Calculated properties

Compound & Symmetry & Case & Theory & Volume [Å³/atom] \\
\hline
PtCo₂Mo & I4/mmm, No. 139 & - & MACE-MPA-0 (machine-learned potential) & 13.0 \\
Hf₂CSe MAX phase & - & +0.8% (0001) biaxial strain & DFT-r2SCAN & 16.0 \\